Calculated properties

| compound | space group | case | functional | remark | result | expt. |
|---|---|---|---|---|---|---|
| PbCdSnTe3 | P3m1 | - | DFT (PBEsol) | without LO-TO splitting | highest zone-center phonon frequency 130 cm⁻¹ | - |
| CsVAs2O7 | C2 | +4.5% biaxial strain parallel to (010) | PBEsol+SOC | - | net magnetic moment 0.18 μB per atom | - |
| Sc4AuAg2Cd | R-3m | - | DFT (PBEsol) | - | density of states within about 0.2 eV of the Fermi level 0.887 states/eV per atom | - |
| NbRh2Zn | I4/mmm | +3.6% shear, axes [001] and [110] | DFT (r2SCAN) | - | mean distance to the nearest neighbour 2.654 Å; shortest distance from Rh to its first shell of neighbours 2.654 Å; longest distance from Rh to its first shell of neighbours 2.891 Å | - |
| Hf2AuAs4 | P-4m2 | - | hybrid DFT (HSE06) | - | calculated band gap 0.00 eV | - |
| MnAl2B2 | P4/mbm | - | DFT (PBEsol) | - | volume 9.6 Å³ per atom | - |
| CoGaGe | P4/nmm | - | MACE-MPA-0 (machine-learned potential) | - | volume 14.3 Å³ per atom | - |
| FeNi5 | Cmmm | - | DFT (PBEsol) | - | density of states within about 0.2 eV of the Fermi level 0.970 states/eV per atom; spin polarisation near the Fermi level -67.12 %; largest spin moment on one atom 2.766 μB | - |
| In5N3PAs | R3m | - | rMS-RPBEl | doubtful: it includes the strain energy of another functional's geometry | formation energy 0.24 eV per atom | - |
| AgAuS | P1 | P1 ordered phase, 62% dissimilar pairs | PET-OMat-S+D3(BJ) (machine-learned potential) | doubtful: the cells may differ in a second way, such as a distortion that only some of them made, so their differences needn't come from the stated change | energy relative to the P21/m order -17.53 meV/atom | - |
| CePt4In | F-43m | -2% biaxial strain parallel to (001) | rev-vdW-DF2 | - | calculated band gap 0.00 eV | unstrained CePt4In (cubic, F-43m): band gap = 0 eV (a metal, no gap) |
| Pb4CdTe5 | P-6m2 | - | PET-MAD-S 1.6 (machine-learned potential) | - | formation energy -0.36 eV per atom | - |
| ScInS2 | P63/mmc | +0.5% biaxial strain parallel to (10-10) | DFT (r2SCAN) | - | hole mass (harmonic mean over directions) 0.303 m_e; energy relative to the unstrained cell 0.392 meV/atom; mean in-plane stress, positive in tension 0.554 GPa | - |
| AlSbSe | Cm | - | rev-vdW-DF2 | - | volume 29.5 Å³ per atom | - |
| Nb6Re7 | R-3m | - | hybrid DFT (HSE06) | - | calculated band gap 0.00 eV | - |
| Bi2OS2 | P4/nmm | -0.75% biaxial strain parallel to (001) | PET-MAD-S 1.6+D3(BJ) (machine-learned potential) | - | volume 21.5 Å³ per atom | - |